Computed values

O_N(inner) in freestanding 1L MoSi2N4 by dielectric-dependent range-separated hybrid r2SCAN (remark: a shallow level, mostly set by the cell's size; depends on the cell's size; such values missed their lab check) => (+1/0) level relative to the valence band maximum 2.08 eV, (+1/0) level's depth below the conduction band minimum 0.77 eV, ε(+1/0) − E_vac -3.94 eV
wurtzite aluminium nitride, H interstitial, net spin 0 μB at charge +1 and 1 μB at charge 0, in a metastable form at charge 0 by HISS (remark: one charge is never the lowest (negative U); this method missed its lab check) => (+1/0) level relative to the valence band maximum 5.64 eV, (+1/0) level's depth below the conduction band minimum 0.98 eV